Simulation summary

crystal & symmetry & method & remark & net spin moment [Bohr magnetons per atom] \\
\hline
Na$_{2}$PdH$_{4}$ & P4/mmm, No. 123 & r²SCAN+rVV10 & - & 0.0 \\
half-Heusler LuPtSb & F$\bar{4}$3m, No. 216 & r2SCAN & - & 0.0 \\
TiMo$_{3}$N$_{4}$ & Amm2, No. 38 & r2SCAN & - & 0.0 \\
InW$_{2}$O$_{6}$ & Fm$\bar{3}$m, No. 225 & r²SCAN+rVV10 & the magnetic order is undecided & 0.0 \\